Compound & Symmetry & Functional & Result \\
\hline
NbPd$_2$Pt & I4/mmm, #139 & DFT-r2SCAN & bare Drude plasma energy 4.81 eV; unscreened plasma energy (minimum over polarisation directions) 3.80 eV; lowest plasmon frequency 21.74 eV; solar absorptance at zero transmittance 43 %; daylight transmittance of a 10 nm film 13 %; spectral width of the hyperbolic regime 0.00 eV \\
SrMnGe & P4/nmm & r2SCAN+rVV10 & average Bader charge of Sr 1.30 e; average Bader charge of Mn 0.45 e; average Bader charge of Ge -1.75 e \\
CsCe$_2$CuSeS$_3$ & Cmcm, #63 & r2SCAN+rVV10 & electron mass parallel to the a-axis 0.52 m0; effective mass of electrons along the crystallographic b axis 0.98 m0; electron effective mass m$_e$* along the c direction 2.3 m0 \\
Fe$_2$ZnC & R3m, #160 & DFT-r2SCAN & worst-axis resistivity scaling figure of merit ρ$_0$ × λ 17.1 ×10⁻¹⁶ Ω m²; degree of transport spin polarisation 49 % \\
BeTe & P4$_2$/mnm, #136 & DFT-r2SCAN & EFG tensor eigenvalue V$_{zz}$ for Be -0.07 ×10²¹ V/m²; Be quadrupolar asymmetry parameter η$_Q$ 0.79; Be NQCC (absolute value) 0.090 MHz; highest nuclear quadrupole resonance frequency of beryllium 0.049 MHz; EFG tensor eigenvalue V$_{zz}$ for Te -5.33 ×10²¹ V/m²; Te quadrupolar asymmetry parameter η$_Q$ 0.70 \\
Ba$_3$Bi$_2$O$_6$ & I4/mmm, #139 & GW (G₀W₀@r2SCAN) & calculated band-gap energy 1.5 eV \\
Zr4Rh & Cc & DFT-r2SCAN & real part of the dielectric function at 633 nm -6.6; imaginary part of the dielectric function at 633 nm 27 \\
C8H5NO3 & P21/c & r2SCAN + spin-orbit coupling & spin-orbit-induced spin splitting in the valence band 0.00 meV; coefficient α of the SOC-induced valence-band spin splitting 0.00 eV Å; spin-orbit-induced spin splitting in the conduction band 0.00 meV; coefficient α of the linear-in-k spin splitting in the conduction band 0.00 eV Å \\
CsNa2BiCl6 & R3 & r2SCAN + spin-orbit coupling & spin-orbit-induced spin splitting in the valence band 24 meV; spin-orbit-induced spin splitting in the conduction band 20 meV; coefficient α of the linear-in-k spin splitting in the conduction band 0.18 eV Å \\
Hf2PtZn & Amm2 & DFT-r2SCAN & cell volume per atom 18 Å^3/atom \\
ZnCoTe3O8 & C2 & r2SCAN+U & hole mass along the b-axis 4.9 m0; hole effective mass along [100] 9.1 m0 \\
Sr$_2$Pt$_3$CuSb$_4$ & P-4m2, #115 & DFT-r2SCAN & ω$_p$ 4.07 eV; r.m.s. Fermi speed 6.25 ×10⁵ m/s; ρ·λ 20.6 ×10⁻¹⁶ Ω m²; ħω_p,min 3.24 eV; ħω_p (max) 4.42 eV; product of resistivity and electron mean free path along the most favourable axis 17.6 ×10⁻¹⁶ Ω m² \\